| compound | system | theory | ground-state Bader charge of W [e] | Q_Bader of W (final state, incl. core-hole charge) [e] |
|---|---|---|---|---|
| bare (110)-oriented tungsten surface | surface W atom (bonded to 10 W, and to 2 C of the adsorbate; 0.1 Å above the adsorbate-free surface's top heavy atom) beside intact adsorbed C2H4, adsorbate coverage of 0.88 per nm² | r2SCAN on r2SCAN+rVV10 geometries | 0.32 | -0.27 |